DFT results

crystal & functional & wavenumber of the most intense infrared band [cm⁻¹] & infrared intensity IIR of the strongest IR-active phonon [km/mol] & sum of infrared (IR) band intensities [km/mol] & max. polar LO freq. [cm⁻¹] \\
\hline
α-YPS & r²SCAN & 843 & 539 & 8868 & 1083 \\